Simulation summary

Formula, System, Theory, Remark, "E_f/atom, referenced to the bulk metal [eV]"
"Ni_n cluster (n = 3) on silylated α-cristobalite SiO2(101) (OSiMe3 coverage 2.4 nm⁻², OH coverage 2.4 nm⁻²)", "most stable configuration found, no reaction with the surface", rev-vdW-DF2, the same calculation in r2SCAN+rVV10 missed its lab check; an atom lies within the surface; rests on an intact structure that is metastable against reacting with the surface, 2.42